{"formula": "NbN", "sg": "P-6m2", "case": "Si migration by the vacancy mechanism, on Nb's site, paired with a vacancy of Nb", "xc": "r2SCAN", "remark": "not checked against measurements; activation energies built on it missed their lab check", "migration barrier (within the (001) plane) [eV]": 3.44, "upper bound on the migration barrier (in all three dimensions) [eV]": 3.99, "top of the highest hop in which the guest moves (above the lowest guest-vacancy pair) [eV]": 3.44}
{"formula": "V-doped 2H-WSe₂ (P63/mmc) with 2% of W sites substituted (3.2×10²⁰ cm⁻³)", "case": "bulk layered structure, periodically repeated neutral impurities, r2SCAN+rVV10 lattice of the pure host, spin-orbit coupling not included", "xc": "TASK on r2SCAN+rVV10 geometries", "remark": "not checked against measurements", "number of free holes per dopant": 1}
{"formula": "Al(acac)Cl adsorbed on Al-terminated θ-CuAl2(001)", "case": "acac: acetylacetonate", "xc": "optB88-vdW//rev-vdW-DF2", "remark": "the same calculation in rev-vdW-DF2 missed its lab check; the surface itself rearranges", "formation energy (against Al(s), CH4(g), H2O(g), HCl(g) and H2(g)) [eV]": 0.05}
{"formula": "amorphous indium-gallium oxide (2:1 In:Ga)", "case": "metal with a share of the trapped electrons at an O vacancy holding one H (charge -1; with two electrons trapped on metals)", "xc": "LAK on r2SCAN geometries", "remark": "such values missed their lab check, which had only other elements; a learned potential made the glass; some sites may ionize in a larger cell; most sites are probably less stable than at charge +1", "size of the quadrupole coupling C_Q of ¹¹⁵In (mean over 5 sites where that is In) [MHz]": 312, "size of the quadrupole coupling C_Q of ¹¹⁵In (lowest of 5 sites where that is In) [MHz]": 137, "size of the quadrupole coupling C_Q of ¹¹⁵In (highest of 5 sites where that is In) [MHz]": 446, "scatter (1σ) of the size of the quadrupole coupling C_Q of ¹¹⁵In (over 5 sites where that is In) [MHz]": 114}
{"formula": "gas-phase reaction Si(vinyl)(NMe2)3 → SiH(NMe2)3 + C2H2", "xc": "ωB97M-V//PBE0-D3(BJ)", "remark": "not checked against measurements", "reaction enthalpy at 298 K [kJ/mol]": 185.7, "Gibbs energy of reaction at 298 K and 1 bar [kJ/mol]": 143, "Gibbs energy of reaction at 500 K and 1 bar [kJ/mol]": 112, "Gibbs energy of reaction at 700 K and 1 bar [kJ/mol]": 82}
{"formula": "antipolar Pbca phase of Hf₀.₅Zr₀.₅O₂ with 6.25% of the cations replaced by Y, another 3.12% by Ce and 1.56% of the O atoms removed for charge compensation", "case": "stress-free, Zr₁₅Hf₁₄Y₂CeO₆₃ SQS supercell, one configuration", "xc": "r2SCAN+rVV10", "mean Bader charge of Y [e]": 2.25, "mean Bader charge of Hf [e]": 2.73, "mean Bader charge of Zr [e]": 2.69, "mean Bader charge of Ce [e]": 2.37, "mean Bader charge of O [e]": -1.35}
{"formula": "Nb,N-codoped t-ZrO₂ (P42/nmc) with 12.5% Nb on the cation sublattice and 6.25% N on the anion sublattice", "case": "stress-free, Zr₂₈Nb₄O₆₀N₄ SQS supercell, one configuration", "xc": "HSE06", "remark": "not checked against measurements; the tetragonal cell is distorted, and is tetragonal only on average", "shortest edge of the pseudocubic cell [Å]": 5.071, "middle edge of the pseudocubic cell [Å]": 5.078, "longest edge of the pseudocubic cell [Å]": 5.222}
{"formula": "H-covered Si(111)", "case": "reaction GeH4(g) + H* → GeH3* + H2(g) (exchange with a surface group; the molecule's Ge atom gives one of its own H atoms to the leaving group, and takes the surface's) at a surface Si atom, 1.15 nm² cell", "xc": "r2SCAN+rVV10", "zero-point correction to the adsorption energy before reaction [eV]": 0.02, "zero-point correction to the reaction energy (from the separated reactants to the separated products) [eV]": -0.11}
{"formula": "AlSb", "sg": "F-43m", "case": "interstitial O", "xc": "r2SCAN+rVV10 with HSE06 band edges", "remark": "a lower state may be missing; spin-orbit coupling matters here, and is left out", "transition level above valence band (0/-2) [eV]": 0.66, "transition level below conduction band (0/-2) [eV]": 1.09}
{"formula": "yttrium-doped Hf₀.₅Zr₀.₅O₂ in the polar Pca2_1 phase, Y on 6.25% of cation sites with compensating V_O on 1.56% of O sites", "case": "film constrained in plane to the (111) net of the polar phase, biaxially strained by +1%, own lowest-energy orientation, alloy modeled by one Hf₁₅Zr₁₅Y₂O₆₃ SQS", "xc": "HSE06 on r2SCAN+rVV10 geometries", "remark": "not checked against measurements", "theoretical band gap (counting any defect levels) [eV]": 4.9}
{"formula": "InGaZnO₄ (IGZO)", "sg": "P2/m", "case": "point defect Os_Ga, ordered cations, spin moment of 2 μB in the +1 charge state and 3 μB in the 0 charge state", "xc": "r2SCAN", "remark": "a lower electronic state was found; one charge would lose its carrier to a band; such barriers missed their lab check, and real ones can be far lower", "classical capture barrier from the configuration-coordinate curves (electron capture at charge +1) [eV]": 0.34, "classical capture barrier from the configuration-coordinate curves (hole capture at charge 0) [eV]": 0.26}
{"formula": "clean Ge(001)-2×1", "case": "band of the Ge-Si stretch of SiH2 bonded to Ge and Si (one mode per cell) at the reacting site after the step Si2H6(g) → Si2H5* + H* (at neighbouring atoms of two dimers in one row (bare Ge and bare Ge)), 2.6 nm² cell", "xc": "PBEsol", "remark": "the product may have lower forms", "harmonic wavenumber [cm-1]": 320}
{"formula": "amorphous In-Ga-Zn oxide (In:Ga:Zn = 2:3:1)", "case": "Ga atom (neighbours O at 1.82, 1.86, 1.86 and 1.86 Å; nearest metal In at 3.04 Å; 4.83 Å from the defect) at an O vacancy (charge +1; the missing O was bonded to 1 In, 2 Ga and 1 Zn; nearest metals Ga at 1.8 Å, Ga at 2.3 Å, In at 2.3 Å, Zn at 2.8 Å and Ga at 3.4 Å)", "xc": "r2SCAN", "remark": "not checked against measurements; a learned potential made the glass; this method's Ga and In couplings were 30 to 70% too small in two measured radicals; the isotropic part lacks core polarization; this form is never the stable one in HSE06", "isotropic ⁶⁹Ga hyperfine coupling [MHz]": 48.4, "principal ⁶⁹Ga hyperfine value (smallest in size) [MHz]": 45.9, "principal ⁶⁹Ga hyperfine value (middle in size) [MHz]": 46.4, "principal ⁶⁹Ga hyperfine value (largest in size) [MHz]": 52.8}
{"formula": "tellurium at the Σ5 (310)[001] symmetric tilt grain boundary in fcc copper", "case": "Cu substitutional site, 2.1 Å off the boundary plane, 1 solute/0.81 nm²", "xc": "r2SCAN", "remark": "this method missed its lab check", "segregation energy from a substitutional site in bulk Cu (negative if bound) [eV]": -0.51}
{"formula": "Hf-alloyed RP Sr₂TiO₄ (1 Ti → Hf per 4 f.u.)", "case": "P4/m symmetry, relaxed to zero stress, a ≤ b along the ideal RP parent axes", "xc": "PBEsol", "remark": "the same calculation in PBEsol on the r2SCAN+rVV10 structure missed its lab check", "optical permittivity along a": 4.83, "optical permittivity along b": 4.83, "optical permittivity along c": 4.66}
{"formula": "perovskite cell of 8 SrTiO₃ units with co-substitution of 1 Sr by Y and 1 Ti by Al", "case": "one special quasirandom structure, stress-free", "xc": "HSE06 on r2SCAN+rVV10 geometries", "remark": "not checked against measurements", "energy relative to 0.875 perovskite SrTiO3 + 0.125 perovskite YAlO3 [meV per formula unit]": 108.5}
{"formula": "cyclo[C(CHCH2)CHCHCHCH] adsorbed on Al/Co-terminated CoAl(110)", "xc": "rev-vdW-DF2", "net Bader charge on the adsorbate [e]": -1.16, "work function change on adsorption (one adsorbate per 0.91 nm²) [eV]": -0.85, "highest harmonic wavenumber of the adsorbate [cm-1]": 3065}
{"formula": "wurtzite Ga0.75Sc0.25N with Gd on 2.08% of the cation sites", "case": "stress-free, one quasi-random Ga35Sc12GdN48 cell, lowest unconstrained path found for polarization reversal in 48 formula units", "xc": "PBEsol", "remark": "not checked against measurements", "switching barrier [meV per formula unit]": 87.7}
{"formula": "4H-silicon carbide", "sg": "P6₃mc", "case": "Oᵢ–Nᵢ pair, 4H polytype, charge 0, spin 1/2, about Cs symmetry, nucleus: Si with 4 C at 1.84 to 1.89 Å, 2.67 Å from the atom with the most spin, mean of 2 alike", "xc": "PBEsol on HSE06 geometries", "remark": "this charge is never the stable one", "net spin on the atom (in its Voronoi cell) [electrons]": 0.064}
{"formula": "dehydrated amorphous SiO₂ with strained, exposed Si sites and 1.4 free OH/nm²", "case": "C atom (in C5HF6O2; bonded to H and 2 C) of reacted hexafluoroacetylacetone (enol) (split into C5HF6O2 (on Si) and H (on O)), adsorbate coverage of 0.69 per nm²", "xc": "PBEsol ΔSCF on r2SCAN+rVV10 geometries", "remark": "its lab check passed, but had no case like this; one small patch, and a learned potential made the glass; the surface is metastable, as it has a lower form; other products may be lower", "core-level C 1s binding energy (from the vacuum level of the adsorbate-free surface, calibrated to one measured line) [eV]": 291.20}
{"formula": "Sb-doped W(110) (one substitutional dopant, site 4.4 Å below the surface)", "xc": "rev-vdW-DF2", "remark": "this method missed its lab check on pure metals", "substitution energy (Sb taken from gaseous SbH3 minus 3/2 H2, W returned to solid W) [eV]": 0.69}
{"formula": "gas-phase reaction WO2Br → WOBr + O", "xc": "a collision-limit estimate on ωB97M(2)//PBE0-D3(BJ) with Lindemann falloff", "remark": "not checked against measurements", "log10 of an upper bound on the rate constant in s⁻¹ (300 °C, in 100 Pa of N2)": -48.6}
{"formula": "Mg–Kr pair (neutral atoms, isolated)", "case": "lowest state found, impact parameter b = 0, vs. Ecm", "xc": "scalar-relativistic LDA", "remark": "not checked against measurements", "distance of closest approach (at 1000 eV) [Å]": 0.4811, "distance of closest approach (at 3000 eV) [Å]": 0.3149}
{"formula": "Al₂O₃ (alumina)", "sg": "R3̄c", "case": "corundum lattice, stretched along [101̄1] with full lateral and shear relaxation", "xc": "HSE06 on r2SCAN geometries", "remark": "the same calculation in r2SCAN missed its lab check", "ideal tensile strength (estimated at r2SCAN's peak strain) [GPa]": 30.7}
{"formula": "fluorosilicate glass (SiOF) with 7% F (modelled as Si36F8O68)", "case": "reaction Si-O + H2 → Si-H + H-O of one molecule with one Si-O bond, at one 1.62 Å bond picked as typical, with the attacked Si bonded to 4 O, and the leaving O to 2 Si at an angle of 142° to the bond", "xc": "r2SCAN+rVV10", "remark": "the glass is a bond-switching model", "zero-point correction to the energy of the molecule beside the bond before it reacts (relative to the free gas and the empty glass) [eV]": 0.02, "zero-point correction to the transition-state energy (relative to the free gas and the empty glass) [eV]": 0.13, "zero-point correction to the reaction energy (from the free gas and the empty glass) [eV]": 0.24}
{"formula": "gas-phase reaction CoCl(CO)4 → CoCl(CO)3 + CO", "xc": "a collision-limit estimate on r2SCAN-D4//PBE0-D3(BJ)", "remark": "not checked against measurements; a ground state's spin is unsure; at the collision or kT/h limit", "log10 of an upper bound on the high-pressure rate constant in s⁻¹ (400 °C)": 13.1}
{"formula": "gaseous AlH2(CH3)", "xc": "PBE0-D3(BJ)", "dipole moment [D]": 0.75, "HOMO energy [eV]": -8.09, "theoretical HOMO-LUMO gap [eV]": 6.76, "zero-point energy [kJ/mol]": 125.2, "standard entropy at 298 K [J/(mol K)]": 275}
{"formula": "aminated monoclinic HfO2(001), with 3.8 bridging NH2 and 3.8 bridging OH per nm², after adsorbing 5.7 HCl per nm²", "case": "removal of one surface atom as HfCl4(g), 1.05 nm² cell", "xc": "RPBE//r2SCAN+rVV10", "remark": "not checked against measurements; a rebuilt layer, which a real surface needn't reach; an upper bound; the starting surface has a lower form", "removal energy (at the easiest site found, with any ligands taken from the surface) [eV]": 0.75}
{"formula": "alpha-arsenic telluride", "sg": "C2/m", "case": "point defect Hf_As, 4i lattice site, nearest-neighbour shell of 6 Te atoms, mean separation 2.87 Å", "xc": "r2SCAN+rVV10 with HSE06 band edges + a hydrogenic model with r2SCAN's band mass", "remark": "spin-orbit coupling matters here, and is left out; less sure for a partly filled d or f shell; this method missed its lab check", "transition level above valence band (+1/0) [eV]": 0.76, "transition level below conduction band (+1/0) [eV]": 0.00}
{"formula": "initially bare GaN(10-10), after adsorbing 18.3 F per nm²", "case": "reaction HF(g) → F(surface) + 1/2 H2(g), 0.99 nm² cell", "xc": "HSE06//r2SCAN+rVV10", "remark": "not checked against measurements; a rebuilt layer, which a real surface needn't reach", "mean reaction energy (from zero up to this coverage) [eV]": -0.23}
{"formula": "gas-phase reaction Al(MeCp)(CH3)2 → AlH(CH3)2 + cyclo[C(CH2)CHCHCHCH]", "xc": "transition-state theory on ωB97M(2)//PBE0-D3(BJ) with Lindemann falloff", "remark": "the same calculation in ωB97M-V missed its lab check on main-group rates; the saddle lies below the separated products; a bond opens before this saddle, over an unknown barrier", "log10 of an upper bound on the rate constant in s⁻¹ (300 °C, in 100 Pa of N2)": -4.6}
{"formula": "gaseous TiClI", "case": "name: chloroiodotitanium", "xc": "r2SCAN-D4//ωB97X-D3(BJ)", "remark": "not checked against measurements; probably a little low, as the bonds to iodine come out too short", "vertical electron affinity [eV]": 1.41}